First-principles data

Task: estimate the r2SCAN result for a Ni<sub>Si</sub> center in FeSi-type ruthenium monosilicide (1 in 16).
Answer: a-axis length 4.698 Å, mean dopant–neighbour distance over the 13 closest atoms 2.679 Å and ΔV/V (per-atom volumes) -0.496 %

Task: estimate the r2SCAN result for In substituting for Sn in Pd7Sn (Fm-3m) (1 in 4).
Answer: a-axis length 7.917 Å, mean dopant–neighbour distance over the 12 closest atoms 2.805 Å and ΔV/V (per-atom volumes) -0.068 %

Q: What does HSE06 give for Bi substituting for Mg in MgF2 (Pbcn) (1 in 8)?
A: The a-axis length is 4.595 Å, the b is 5.746 Å, the c lattice constant is 5.333 Å, the mean dopant–neighbour distance over the 6 closest atoms is 2.381 Å and the ΔV/V (per-atom volumes) is 8.737 %.

Q: What does r2SCAN give for CuBO<sub>2</sub> (I-42d, #122)?
A: The a-axis length is 4.326 Å and the c lattice constant is 6.856 Å.